According to r2SCAN+rVV10, wz-AlN:Li,Ti with 8.33% Li and 16.7% Ti as percentages of all cation sites (stress-free, one quasi-random Al36Ti8Li4N48 cell) has a mean Bader net atomic charge on lithium of 0.88 e.